DFT results

compound  symmetry  case  functional  result
HfPtCuIn  P4/nmm, No. 129  -  PET-OMat-S (machine-learned potential)  relative energy E_rel (reference: F-43m ordering) 39.74 meV/atom
GdYO4  Cm, No. 8  at the lattice parameters of LuYO4  r²SCAN  magnetic moment 1.17 Bohr magnetons per atom
Ni2Al3  I4/mmm, No. 139  -1.2% [100] uniaxial strain  N12  calculated E_gap 0.00 eV
Pb4SSeTe2  Imma, No. 74  Imma configuration, 62% heteroatomic pairs  PET-OMat-S (machine-learned potential)  average volume per atom 32.1 Å³/atom